DFT results

| formula | case | method | remark | result |
|---|---|---|---|---|
| amorphous ternary oxide containing indium and zinc in a mole ratio of 1 to 2 | Zn atom (bonded to 4 O; 3.77 Å from the defect) at an O vacancy (charge +2; the missing O was bonded to 3 Zn; nearest metals Zn at 2.1 Å, Zn at 2.2 Å, Zn at 2.8 Å, Zn at 2.8 Å and Zn at 3.2 Å) | DFT-r2SCAN | such values missed their lab check; a learned potential made the glass; the sign means little, as η is near 1 | QCC C_Q for Zn-67 13.8 MHz; EFG asymmetry parameter η 0.97 |
| amorphous ternary oxide containing gallium and zinc in a mole ratio of 1 to 1 | Zn atom (bonded to 4 O; 3.16 Å from the defect) at interstitial H (charge -1; as H on metal; nearest metals Zn at 1.7 Å, Zn at 1.7 Å, Zn at 3.2 Å, Ga at 3.3 Å and Ga at 3.3 Å) | LAK on r2SCAN geometries | such values missed their lab check; a learned potential made the glass; usually not the lowest form at this charge | QCC C_Q for Zn-67 16.4 MHz |